With r2SCAN+rVV10 on rev-vdW-DF2 geometries, we obtain for an ordered monolayer of the sulfonic acid C4H10O3S (R-SO3H → RSO3* + H*, R = butyl, H* on a surface anion) on uncoated rutile-phase TiO2(110) (grafting density 2.61 molecules/nm², 1 per simulation cell) (remark: not checked against measurements; sensitive to the slab's thickness) a per-molecule reaction energy ΔEr (from the uncoated surface and gaseous reactant, ΔEr < 0 favorable) of -2.78 eV.